DFT results

PET-MAD-S 1.6 (machine-learned potential) predicts that BGa3P3Sb (P3m1) (remark: without LO-TO splitting) has a highest optical phonon frequency at Γ of 700 cm-1.

DFT (r2SCAN) predicts that MoCuZn (P4mm) has a c-axis resistivity–mean free path product of 14.97 10⁻¹⁶ Ω m².